First-principles data

r2SCAN on HSE06 geometries gives Al-site Li (Li<sub>Al</sub>) in AlN (charge -1, spin 1/2, about C3v symmetry, nucleus: N with 3 Al at 1.89 Å and 1 Li at 2.37 Å, with the most spin) (remark: in a test radical the isotropic part was over 25% off the all-electron value) an a<sub>iso</sub>(¹⁴N) of 41.3 MHz and a nitrogen-14 anisotropic hyperfine parameter (A∥ − a)/2 of 32.3 MHz.
ωB97M-V/C-PCM//B3LYP-D4 predicts that acid attack by aqueous H<sub>3</sub>O⁺ on the silicon nitride model cluster Si(OH)<sub>3</sub>-NHSiH<sub>3</sub> with hydrolysis of its Si–N bond (extra explicit waters: 2, etchant: 1 M, mechanism: associative) (remark: this method missed its lab check; ωB97M-V's Si-N barriers are far below those from measured etch rates) has an effective activation Gibbs energy at 25 °C (maximum rise above the lowest preceding minimum, reactants included) of 37.4 kJ mol⁻¹ and a log10 of the Eyring rate constant per bond (s⁻¹) at 25 °C and 1 M etchant of 6.2.